Relaxed structures from a DFT study of Ru on Pt's site at the coherent twin boundary on (111) in Pt (Fm-3m)

They can include metastable forms and reference structures, such as a clean host or a free molecule. Learned potentials proposed many of the starting structures, and made any amorphous part.

A guest at one site (Pt191Ru, net moment 7.7 μB), relaxed in r2SCAN:
192
Lattice="8.3613 -4.8274 0 0 9.6548 0 0 0 36.4897" pbc="T T T"
Pt 5.574 -3.218 2.238
Pt 1.395 -0.804 2.247
Pt 4.18 -0.804 2.247
Pt 6.966 -0.803 2.235
Pt 0.001 1.61 2.247
Pt 5.573 1.61 2.247
Pt 1.393 4.022 2.247
Pt 4.181 4.022 2.247
Pt 6.97 4.024 2.235
Pt 0 6.437 2.238
Pt 2.787 6.434 2.235
Pt 2.787 1.609 2.256
Pt 2.787 -1.602 4.522
Pt 5.581 -1.611 4.514
Pt 1.392 0.804 4.533
Pt 4.182 0.804 4.533
Pt 6.973 0.799 4.514
Pt 0.007 3.215 4.522
Pt 2.787 3.22 4.533
Pt 5.568 3.215 4.522
Pt 8.354 3.217 4.514
Pt 1.396 5.639 4.514
Pt 4.178 5.639 4.514
Pt 6.963 5.627 4.514
Pt 4.184 -2.403 6.787
Pt 6.976 -2.422 6.787
Pt 2.787 0.017 6.821
Pt 5.588 -0.008 6.787
Pt 1.408 2.405 6.821
Pt 4.166 2.405 6.821
Pt 6.96 2.405 6.787
Pt 0.011 4.825 6.787
Pt 2.787 4.843 6.787
Pt 5.563 4.825 6.787
Pt 8.348 4.819 6.787
Pt 1.39 7.252 6.787
Pt 5.574 -3.218 9.085
Pt 1.402 -0.783 9.085
Pt 4.172 -0.783 9.085
Pt 6.972 -0.807 9.085
Pt 0.023 1.606 9.085
Ru 2.787 1.609 9.085
Pt 5.552 1.606 9.085
Pt 1.408 4.005 9.085
Pt 4.166 4.005 9.085
Pt 6.963 4.02 9.085
Pt 0 6.437 9.085
Pt 2.787 6.442 9.085
Pt 2.787 0.017 11.35
Pt 1.408 2.405 11.35
Pt 4.166 2.405 11.35
Pt 4.184 -2.403 11.384
Pt 6.976 -2.422 11.384
Pt 5.588 -0.008 11.384
Pt 6.96 2.405 11.384
Pt 0.011 4.825 11.384
Pt 2.787 4.843 11.384
Pt 5.563 4.825 11.384
Pt 8.348 4.819 11.384
Pt 1.39 7.252 11.384
Pt 2.787 -1.602 13.649
Pt 1.392 0.804 13.637
Pt 4.182 0.804 13.637
Pt 0.007 3.215 13.649
Pt 2.787 3.22 13.637
Pt 5.568 3.215 13.649
Pt 5.581 -1.611 13.657
Pt 6.973 0.799 13.657
Pt 8.354 3.217 13.657
Pt 1.396 5.639 13.657
Pt 4.178 5.639 13.657
Pt 6.963 5.627 13.657
Pt 5.574 -3.218 15.933
Pt 1.395 -0.804 15.924
Pt 4.18 -0.804 15.924
Pt 6.966 -0.803 15.935
Pt 0.001 1.61 15.924
Pt 2.787 1.609 15.915
Pt 5.573 1.61 15.924
Pt 1.393 4.022 15.924
Pt 4.181 4.022 15.924
Pt 6.97 4.024 15.935
Pt 0 6.437 15.933
Pt 2.787 6.434 15.935
Pt 4.181 -2.413 18.207
Pt 6.968 -2.414 18.207
Pt 0.002 0.001 18.205
Pt 2.787 0.001 18.199
Pt 5.572 0.001 18.205
Pt 1.394 2.413 18.199
Pt 4.18 2.413 18.199
Pt 6.967 2.413 18.207
Pt 0.001 4.827 18.207
Pt 2.787 4.825 18.205
Pt 5.574 4.827 18.207
Pt 1.394 7.242 18.207
Pt 6.967 -4.023 20.483
Pt 2.787 -1.609 20.481
Pt 5.574 -1.609 20.483
Pt 1.393 0.805 20.478
Pt 4.181 0.805 20.478
Pt 6.968 0.804 20.483
Pt 0.001 3.218 20.481
Pt 2.787 3.218 20.478
Pt 5.574 3.218 20.481
Pt 1.394 5.632 20.483
Pt 4.181 5.632 20.483
Pt 0 8.046 20.483
Pt 5.574 -3.218 22.758
Pt 1.393 -0.804 22.756
Pt 4.181 -0.804 22.756
Pt 6.968 -0.805 22.757
Pt 0 1.609 22.756
Pt 2.787 1.609 22.752
Pt 5.574 1.609 22.756
Pt 1.394 4.023 22.756
Pt 4.18 4.023 22.756
Pt 6.967 4.023 22.757
Pt 0 6.437 22.758
Pt 2.787 6.437 22.757
Pt 4.181 -2.413 25.029
Pt 6.968 -2.414 25.029
Pt 0 0 25.028
Pt 2.787 0.001 25.027
Pt 5.574 0 25.028
Pt 1.394 2.413 25.027
Pt 4.18 2.413 25.027
Pt 6.967 2.413 25.029
Pt 0 4.827 25.029
Pt 2.787 4.828 25.028
Pt 5.574 4.827 25.029
Pt 1.394 7.242 25.029
Pt 6.968 -4.023 27.33
Pt 2.787 -1.61 27.33
Pt 5.574 -1.609 27.33
Pt 1.394 0.805 27.33
Pt 4.181 0.805 27.33
Pt 6.968 0.805 27.33
Pt 0 3.218 27.33
Pt 2.787 3.218 27.33
Pt 5.575 3.218 27.33
Pt 1.393 5.632 27.33
Pt 4.181 5.632 27.33
Pt 0 8.046 27.33
Pt 4.181 -2.413 29.632
Pt 6.968 -2.414 29.632
Pt 0 0 29.632
Pt 2.787 0.001 29.633
Pt 5.574 0 29.632
Pt 1.394 2.413 29.633
Pt 4.18 2.413 29.633
Pt 6.967 2.413 29.632
Pt 0 4.827 29.632
Pt 2.787 4.828 29.632
Pt 5.574 4.827 29.632
Pt 1.394 7.242 29.632
Pt 5.574 -3.218 31.902
Pt 1.393 -0.804 31.904
Pt 4.181 -0.804 31.904
Pt 6.968 -0.805 31.903
Pt 0 1.609 31.904
Pt 2.787 1.609 31.909
Pt 5.574 1.609 31.904
Pt 1.394 4.023 31.904
Pt 4.18 4.023 31.904
Pt 6.967 4.023 31.903
Pt 0 6.437 31.902
Pt 2.787 6.437 31.903
Pt 6.967 -4.023 34.177
Pt 2.787 -1.609 34.179
Pt 5.574 -1.609 34.177
Pt 1.393 0.805 34.182
Pt 4.181 0.805 34.182
Pt 6.968 0.804 34.177
Pt 0.001 3.218 34.179
Pt 2.787 3.218 34.182
Pt 5.574 3.218 34.179
Pt 1.394 5.632 34.177
Pt 4.181 5.632 34.177
Pt 0 8.046 34.177
Pt 4.181 -2.413 36.453
Pt 6.968 -2.414 36.453
Pt 0.002 0.001 36.455
Pt 2.787 0.001 36.461
Pt 5.572 0.001 36.455
Pt 1.394 2.413 36.461
Pt 4.18 2.413 36.461
Pt 6.967 2.413 36.453
Pt 0.001 4.827 36.453
Pt 2.787 4.825 36.455
Pt 5.574 4.827 36.453
Pt 1.394 7.242 36.453

A guest at one site (Pt191Ru, net moment 8.5 μB), relaxed in r2SCAN:
192
Lattice="8.3613 -4.8274 0 0 9.6548 0 0 0 36.4897" pbc="T T T"
Pt 5.579 -3.221 2.246
Pt 4.186 -0.809 2.239
Pt 6.969 -0.798 2.239
Pt 2.783 1.607 2.246
Pt 5.568 1.607 2.239
Pt 1.392 4.029 2.239
Pt 4.176 4.018 2.239
Pt 0 6.442 2.246
Pt 2.793 6.435 2.239
Pt 1.395 -0.805 2.257
Pt 0 1.611 2.257
Pt 6.966 4.022 2.257
Pt 6.984 -4.032 4.546
Pt 2.802 -1.618 4.513
Pt 5.588 -1.614 4.517
Pt 1.377 0.795 4.546
Pt 4.169 0.795 4.517
Pt 6.965 0.819 4.517
Pt 0 3.235 4.513
Pt 2.773 3.214 4.517
Pt 5.559 3.21 4.513
Pt 1.397 5.647 4.517
Pt 4.192 5.622 4.517
Pt 0 8.064 4.546
Pt 4.185 -2.416 6.781
Pt 6.982 -2.433 6.786
Ru 0 0 6.797
Pt 2.763 -0.002 6.786
Pt 5.574 0 6.778
Pt 1.379 2.394 6.786
Pt 4.176 2.411 6.781
Pt 6.978 2.436 6.786
Pt 0 4.832 6.781
Pt 2.787 4.827 6.778
Pt 5.598 4.825 6.786
Pt 1.384 7.263 6.786
Pt 5.563 -3.212 9.087
Pt 1.386 -0.8 9.062
Pt 4.176 -0.798 9.077
Pt 6.964 -0.812 9.077
Pt 0 1.601 9.062
Pt 2.799 1.616 9.087
Pt 5.582 1.61 9.077
Pt 1.397 4.015 9.077
Pt 4.185 4.03 9.077
Pt 6.975 4.027 9.062
Pt 0 6.423 9.087
Pt 2.779 6.437 9.077
Pt 4.18 -2.413 11.382
Pt 6.969 -2.415 11.38
Pt 0 0 11.378
Pt 2.785 0 11.38
Pt 5.574 0 11.381
Pt 1.392 2.412 11.38
Pt 4.182 2.414 11.382
Pt 6.968 2.416 11.38
Pt 0 4.826 11.382
Pt 2.787 4.827 11.381
Pt 5.576 4.827 11.38
Pt 1.393 7.243 11.38
Pt 6.967 -4.022 13.652
Pt 2.787 -1.609 13.652
Pt 5.573 -1.608 13.656
Pt 1.394 0.805 13.652
Pt 4.182 0.805 13.656
Pt 6.968 0.803 13.656
Pt 0 3.218 13.652
Pt 2.788 3.219 13.656
Pt 5.575 3.218 13.652
Pt 1.394 5.631 13.656
Pt 4.179 5.633 13.656
Pt 0 8.045 13.652
Pt 5.574 -3.218 15.93
Pt 1.393 -0.804 15.927
Pt 4.18 -0.804 15.93
Pt 6.968 -0.805 15.93
Pt 0 1.609 15.927
Pt 2.787 1.609 15.93
Pt 5.575 1.61 15.93
Pt 1.393 4.022 15.93
Pt 4.182 4.023 15.93
Pt 6.968 4.023 15.927
Pt 0 6.436 15.93
Pt 2.786 6.437 15.93
Pt 4.181 -2.414 18.206
Pt 6.968 -2.414 18.205
Pt 0 0 18.205
Pt 2.787 0 18.205
Pt 5.574 0 18.206
Pt 1.393 2.414 18.205
Pt 4.181 2.414 18.206
Pt 6.968 2.414 18.205
Pt 0 4.828 18.206
Pt 2.787 4.827 18.206
Pt 5.574 4.827 18.205
Pt 1.394 7.241 18.205
Pt 6.968 -4.023 20.482
Pt 2.787 -1.609 20.482
Pt 5.574 -1.609 20.483
Pt 1.394 0.805 20.482
Pt 4.181 0.804 20.483
Pt 6.968 0.805 20.483
Pt 0 3.218 20.482
Pt 2.787 3.218 20.483
Pt 5.574 3.218 20.482
Pt 1.394 5.632 20.483
Pt 4.181 5.632 20.483
Pt 0 8.046 20.482
Pt 5.574 -3.218 22.757
Pt 1.393 -0.804 22.757
Pt 4.181 -0.805 22.757
Pt 6.968 -0.805 22.757
Pt 0 1.609 22.757
Pt 2.787 1.609 22.757
Pt 5.574 1.609 22.757
Pt 1.393 4.023 22.757
Pt 4.181 4.023 22.757
Pt 6.968 4.023 22.757
Pt 0 6.437 22.757
Pt 2.787 6.437 22.757
Pt 4.181 -2.414 25.029
Pt 6.968 -2.414 25.029
Pt 0 0 25.03
Pt 2.787 0 25.029
Pt 5.574 0 25.028
Pt 1.393 2.413 25.029
Pt 4.181 2.414 25.029
Pt 6.968 2.414 25.029
Pt 0 4.827 25.029
Pt 2.787 4.827 25.028
Pt 5.575 4.827 25.029
Pt 1.393 7.241 25.029
Pt 6.968 -4.023 27.332
Pt 2.787 -1.609 27.331
Pt 5.574 -1.609 27.33
Pt 1.394 0.805 27.332
Pt 4.181 0.804 27.33
Pt 6.968 0.805 27.33
Pt 0 3.218 27.331
Pt 2.787 3.218 27.33
Pt 5.574 3.218 27.331
Pt 1.394 5.632 27.33
Pt 4.181 5.632 27.33
Pt 0 8.046 27.332
Pt 4.181 -2.414 29.631
Pt 6.968 -2.414 29.633
Pt 0 0 29.637
Pt 2.787 0 29.633
Pt 5.574 0 29.631
Pt 1.393 2.414 29.633
Pt 4.18 2.413 29.631
Pt 6.968 2.414 29.633
Pt 0 4.828 29.631
Pt 2.787 4.827 29.631
Pt 5.575 4.827 29.633
Pt 1.394 7.242 29.633
Pt 5.575 -3.218 31.904
Pt 1.394 -0.805 31.907
Pt 4.181 -0.805 31.902
Pt 6.968 -0.804 31.902
Pt 0 1.609 31.907
Pt 2.787 1.609 31.904
Pt 5.574 1.609 31.902
Pt 1.394 4.023 31.902
Pt 4.18 4.023 31.902
Pt 6.968 4.023 31.907
Pt 0 6.437 31.904
Pt 2.787 6.436 31.902
Pt 6.968 -4.023 34.184
Pt 2.786 -1.608 34.178
Pt 5.575 -1.609 34.177
Pt 1.393 0.804 34.184
Pt 4.18 0.804 34.177
Pt 6.968 0.805 34.177
Pt 0 3.217 34.178
Pt 2.786 3.218 34.177
Pt 5.576 3.219 34.178
Pt 1.394 5.633 34.177
Pt 4.181 5.631 34.177
Pt 0 8.046 34.184
Pt 4.178 -2.412 36.448
Pt 4.183 2.415 36.448
Pt 0 4.825 36.448
Pt 6.967 -2.415 36.46
Pt 0 0 36.468
Pt 2.786 0.001 36.46
Pt 5.574 0 36.452
Pt 1.394 2.412 36.46
Pt 6.969 2.414 36.46
Pt 2.787 4.827 36.452
Pt 5.575 4.828 36.46
Pt 1.392 7.242 36.46

A guest at one site (Pt191Ru, net moment 8.7 μB), relaxed in r2SCAN:
192
Lattice="8.3613 -4.8274 0 0 9.6548 0 0 0 36.4897" pbc="T T T"
Pt 4.194 -0.812 2.239
Pt 6.98 -0.808 2.244
Pt 5.565 1.6 2.244
Pt 8.358 1.622 2.244
Pt 1.394 4.039 2.239
Pt 4.168 4.019 2.244
Pt 6.954 4.015 2.239
Pt 2.79 6.449 2.244
Pt 5.583 6.428 2.244
Pt 1.394 -0.787 2.268
Pt 0.015 1.6 2.268
Pt 2.772 1.6 2.268
Pt 6.992 -4.023 4.513
Pt 2.775 -1.588 4.513
Pt 5.575 -1.609 4.513
Ru 1.394 0.805 4.518
Pt 4.156 0.804 4.513
Pt 6.968 0.805 4.513
Pt 0.013 3.197 4.513
Pt 2.774 3.197 4.513
Pt 5.574 3.218 4.513
Pt 1.394 5.633 4.513
Pt 4.181 5.632 4.513
Pt 0.012 8.067 4.513
Pt 6.955 -2.406 6.784
Pt 0.014 0.008 6.758
Pt 2.773 0.008 6.758
Pt 5.566 0.008 6.779
Pt 8.358 -0.011 6.779
Pt 1.394 2.398 6.758
Pt 4.193 2.421 6.784
Pt 6.979 2.417 6.779
Pt 2.79 4.816 6.779
Pt 5.583 4.836 6.779
Pt 1.394 7.226 6.784
Pt 4.169 7.244 6.779
Pt 1.394 -0.805 9.069
Pt 4.186 -0.808 9.079
Pt 6.969 -0.804 9.085
Pt 0 1.609 9.069
Pt 2.787 1.609 9.069
Pt 5.575 1.608 9.085
Pt 8.36 1.609 9.085
Pt 1.394 4.029 9.079
Pt 4.18 4.024 9.085
Pt 6.962 4.02 9.079
Pt 2.788 6.437 9.085
Pt 5.574 6.435 9.085
Pt 4.181 -2.414 11.387
Pt 6.97 -2.415 11.382
Pt 0 0 11.376
Pt 2.787 0 11.376
Pt 5.575 0 11.387
Pt 1.394 2.414 11.376
Pt 4.178 2.412 11.382
Pt 6.967 2.413 11.387
Pt 0 4.828 11.387
Pt 2.787 4.828 11.387
Pt 5.574 4.827 11.387
Pt 1.394 7.244 11.382
Pt 1.394 0.805 13.649
Pt 6.968 -4.024 13.654
Pt 2.787 -1.608 13.654
Pt 5.576 -1.61 13.657
Pt 4.18 0.804 13.654
Pt 6.968 0.805 13.66
Pt 0.001 3.218 13.654
Pt 2.786 3.218 13.654
Pt 5.573 3.217 13.657
Pt 1.394 5.634 13.657
Pt 4.181 5.632 13.66
Pt 0 8.047 13.654
Pt 5.575 -3.218 15.931
Pt 1.394 -0.804 15.927
Pt 4.18 -0.804 15.93
Pt 6.968 -0.805 15.931
Pt 0 1.609 15.927
Pt 2.787 1.609 15.927
Pt 5.574 1.609 15.931
Pt 1.394 4.023 15.93
Pt 4.18 4.022 15.931
Pt 6.968 4.023 15.93
Pt 0 6.437 15.931
Pt 2.787 6.437 15.931
Pt 4.181 -2.414 18.207
Pt 6.968 -2.414 18.206
Pt 0 0 18.205
Pt 2.787 0 18.205
Pt 5.574 0 18.207
Pt 1.394 2.413 18.205
Pt 4.18 2.413 18.206
Pt 6.968 2.414 18.207
Pt 0 4.828 18.207
Pt 2.787 4.828 18.207
Pt 5.574 4.827 18.207
Pt 1.394 7.242 18.206
Pt 6.968 -4.023 20.483
Pt 2.787 -1.609 20.483
Pt 5.574 -1.609 20.483
Pt 1.394 0.805 20.482
Pt 4.181 0.804 20.483
Pt 6.968 0.805 20.483
Pt 0 3.218 20.483
Pt 2.787 3.218 20.483
Pt 5.574 3.218 20.483
Pt 1.394 5.632 20.483
Pt 4.181 5.632 20.483
Pt 0 8.046 20.483
Pt 5.574 -3.218 22.758
Pt 1.394 -0.804 22.758
Pt 4.181 -0.805 22.758
Pt 6.968 -0.805 22.758
Pt 0 1.609 22.758
Pt 2.787 1.609 22.758
Pt 5.574 1.609 22.758
Pt 1.394 4.023 22.758
Pt 4.181 4.023 22.758
Pt 6.968 4.023 22.758
Pt 0 6.437 22.758
Pt 2.787 6.437 22.758
Pt 4.181 -2.413 25.029
Pt 6.968 -2.414 25.029
Pt 0 0 25.03
Pt 2.787 0 25.03
Pt 5.574 0 25.029
Pt 1.394 2.413 25.03
Pt 4.18 2.414 25.029
Pt 6.968 2.414 25.029
Pt 0 4.827 25.029
Pt 2.787 4.827 25.029
Pt 5.574 4.827 25.029
Pt 1.394 7.241 25.029
Pt 6.968 -4.023 27.332
Pt 2.787 -1.609 27.332
Pt 5.574 -1.609 27.33
Pt 1.394 0.805 27.335
Pt 4.181 0.804 27.332
Pt 6.968 0.805 27.33
Pt 0 3.218 27.332
Pt 2.787 3.218 27.332
Pt 5.574 3.218 27.33
Pt 1.394 5.632 27.33
Pt 4.181 5.632 27.33
Pt 0 8.046 27.332
Pt 4.181 -2.414 29.632
Pt 6.968 -2.414 29.633
Pt 0 0 29.636
Pt 2.787 0 29.636
Pt 5.574 0 29.632
Pt 1.394 2.414 29.636
Pt 4.18 2.414 29.633
Pt 6.968 2.414 29.632
Pt 0 4.828 29.632
Pt 2.787 4.828 29.632
Pt 5.574 4.827 29.632
Pt 1.394 7.241 29.633
Pt 5.575 -3.219 31.903
Pt 1.394 -0.804 31.909
Pt 4.179 -0.804 31.904
Pt 6.968 -0.805 31.903
Pt 0 1.609 31.909
Pt 2.787 1.609 31.909
Pt 5.574 1.609 31.903
Pt 1.394 4.021 31.904
Pt 4.18 4.023 31.903
Pt 6.969 4.024 31.904
Pt 0 6.437 31.903
Pt 2.787 6.437 31.903
Pt 6.969 -4.022 34.183
Pt 2.786 -1.609 34.183
Pt 5.572 -1.608 34.173
Pt 1.394 0.805 34.19
Pt 4.18 0.805 34.183
Pt 6.968 0.805 34.176
Pt 0 3.217 34.183
Pt 2.787 3.217 34.183
Pt 5.576 3.219 34.173
Pt 1.394 5.63 34.173
Pt 4.181 5.632 34.176
Pt 0.001 8.046 34.183
Pt 4.187 -2.416 36.453
Pt 6.972 -2.416 36.459
Pt 2.788 -0.001 36.469
Pt 5.579 -0.004 36.453
Pt 1.394 2.415 36.469
Pt 4.177 2.411 36.459
Pt 6.962 2.412 36.453
Pt 0.001 4.834 36.453
Pt 2.786 4.834 36.453
Pt 5.57 4.823 36.453
Pt 8.36 4.827 36.469
Pt 1.394 7.246 36.459

A guest at one site (Pt191Ru, net moment 8.9 μB), relaxed in r2SCAN:
192
Lattice="8.3613 -4.8274 0 0 9.6548 0 0 0 36.4897" pbc="T T T"
Pt 5.574 -3.218 2.239
Pt 1.406 -0.784 2.239
Pt 4.168 -0.784 2.239
Pt 6.967 -0.804 2.239
Pt 0.024 1.609 2.239
Ru 2.787 1.609 2.238
Pt 5.55 1.609 2.239
Pt 1.405 4.002 2.239
Pt 4.169 4.002 2.239
Pt 6.968 4.023 2.239
Pt 0 6.437 2.239
Pt 2.787 6.436 2.239
Pt 6.977 -4.014 4.509
Pt 5.561 -1.605 4.509
Pt 8.347 -1.601 4.513
Pt 1.409 0.813 4.484
Pt 4.165 0.813 4.484
Pt 6.958 0.814 4.509
Pt 2.787 3.201 4.484
Pt 5.588 3.226 4.513
Pt 1.39 5.619 4.509
Pt 4.184 5.619 4.509
Pt 0.013 8.049 4.509
Pt 2.787 8.03 4.513
Pt 6.962 -2.408 6.784
Pt 0.005 0.003 6.777
Pt 2.787 -0.002 6.768
Pt 5.569 0.003 6.777
Pt 8.354 0.002 6.784
Pt 1.391 2.415 6.768
Pt 4.183 2.415 6.768
Pt 6.973 2.419 6.784
Pt 2.787 4.821 6.777
Pt 5.582 4.83 6.784
Pt 1.395 7.234 6.784
Pt 4.179 7.234 6.784
Pt 5.574 -3.218 9.086
Pt 1.39 -0.802 9.079
Pt 4.184 -0.802 9.079
Pt 6.977 -0.81 9.09
Pt 0.001 1.604 9.079
Pt 2.787 1.609 9.069
Pt 5.574 1.604 9.079
Pt 1.398 4.025 9.079
Pt 4.176 4.025 9.079
Pt 6.959 4.018 9.09
Pt 0 6.437 9.086
Pt 2.787 6.447 9.09
Pt 4.182 -2.411 11.387
Pt 6.969 -2.416 11.387
Pt 2.787 0.001 11.379
Pt 5.575 -0.001 11.384
Pt 1.394 2.413 11.379
Pt 4.18 2.413 11.379
Pt 6.966 2.411 11.387
Pt 0.003 4.827 11.387
Pt 2.787 4.829 11.384
Pt 5.572 4.827 11.387
Pt 8.36 4.827 11.384
Pt 1.392 7.244 11.387
Pt 6.968 -4.023 13.657
Pt 2.787 -1.608 13.656
Pt 5.574 -1.609 13.657
Pt 1.394 0.805 13.653
Pt 4.18 0.805 13.653
Pt 6.968 0.804 13.657
Pt 0.001 3.218 13.656
Pt 2.787 3.218 13.653
Pt 5.573 3.218 13.656
Pt 1.394 5.632 13.657
Pt 4.18 5.632 13.657
Pt 0 8.046 13.657
Pt 5.574 -3.218 15.931
Pt 1.394 -0.804 15.931
Pt 4.18 -0.804 15.931
Pt 6.968 -0.805 15.931
Pt 0 1.609 15.931
Pt 2.787 1.609 15.929
Pt 5.574 1.609 15.931
Pt 1.394 4.022 15.931
Pt 4.18 4.022 15.931
Pt 6.968 4.023 15.931
Pt 0 6.437 15.931
Pt 2.787 6.436 15.931
Pt 4.181 -2.414 18.207
Pt 6.968 -2.414 18.207
Pt 0 0 18.207
Pt 2.787 0 18.207
Pt 5.574 0 18.207
Pt 1.394 2.414 18.207
Pt 4.181 2.414 18.207
Pt 6.968 2.414 18.207
Pt 0 4.827 18.207
Pt 2.787 4.827 18.207
Pt 5.574 4.827 18.207
Pt 1.394 7.241 18.207
Pt 6.968 -4.023 20.484
Pt 2.787 -1.609 20.484
Pt 5.574 -1.609 20.484
Pt 1.394 0.805 20.484
Pt 4.181 0.805 20.484
Pt 6.968 0.804 20.484
Pt 0 3.218 20.484
Pt 2.787 3.218 20.484
Pt 5.574 3.218 20.484
Pt 1.394 5.632 20.484
Pt 4.18 5.632 20.484
Pt 0 8.046 20.484
Pt 5.574 -3.218 22.758
Pt 1.394 -0.804 22.759
Pt 4.18 -0.804 22.759
Pt 6.968 -0.804 22.758
Pt 0 1.609 22.759
Pt 2.787 1.609 22.759
Pt 5.574 1.609 22.759
Pt 1.394 4.023 22.759
Pt 4.181 4.023 22.759
Pt 6.968 4.023 22.758
Pt 0 6.437 22.758
Pt 2.787 6.436 22.758
Pt 4.18 -2.414 25.029
Pt 6.968 -2.413 25.029
Pt 0.001 0 25.03
Pt 2.787 0 25.032
Pt 5.573 0 25.03
Pt 1.394 2.413 25.032
Pt 4.18 2.413 25.032
Pt 6.968 2.414 25.029
Pt 0 4.827 25.029
Pt 2.787 4.827 25.03
Pt 5.574 4.827 25.029
Pt 1.394 7.241 25.029
Pt 6.968 -4.023 27.33
Pt 2.787 -1.61 27.331
Pt 5.574 -1.609 27.33
Pt 1.393 0.804 27.335
Pt 4.181 0.804 27.335
Pt 6.968 0.805 27.33
Pt 0 3.218 27.331
Pt 2.787 3.219 27.335
Pt 5.575 3.218 27.331
Pt 1.393 5.632 27.33
Pt 4.181 5.632 27.33
Pt 0 8.045 27.33
Pt 4.181 -2.413 29.632
Pt 6.968 -2.414 29.632
Pt 0.001 0.001 29.633
Pt 2.787 0.001 29.638
Pt 5.573 0.001 29.633
Pt 1.394 2.413 29.638
Pt 4.18 2.413 29.638
Pt 6.967 2.413 29.632
Pt 0.001 4.827 29.632
Pt 2.787 4.826 29.633
Pt 5.573 4.827 29.632
Pt 1.393 7.242 29.632
Pt 5.574 -3.218 31.902
Pt 1.395 -0.804 31.909
Pt 4.179 -0.804 31.909
Pt 6.966 -0.803 31.899
Pt 0.001 1.61 31.909
Pt 2.787 1.609 31.916
Pt 5.573 1.61 31.909
Pt 1.393 4.022 31.909
Pt 4.181 4.022 31.909
Pt 6.97 4.024 31.899
Pt 0 6.437 31.902
Pt 2.787 6.434 31.899
Pt 2.787 -1.604 34.184
Pt 5.58 -1.611 34.177
Pt 1.392 0.804 34.193
Pt 4.182 0.804 34.193
Pt 6.973 0.8 34.177
Pt 0.004 3.216 34.184
Pt 2.787 3.22 34.193
Pt 5.57 3.216 34.184
Pt 8.355 3.216 34.177
Pt 1.395 5.638 34.177
Pt 4.179 5.638 34.177
Pt 6.963 5.628 34.177
Pt 4.184 -2.401 36.458
Pt 6.977 -2.422 36.458
Pt 2.787 0.017 36.481
Pt 5.588 -0.008 36.453
Pt 1.408 2.405 36.481
Pt 4.166 2.405 36.481
Pt 6.959 2.405 36.458
Pt 0.012 4.824 36.458
Pt 2.787 4.843 36.453
Pt 5.562 4.824 36.458
Pt 8.348 4.82 36.453
Pt 1.391 7.253 36.458
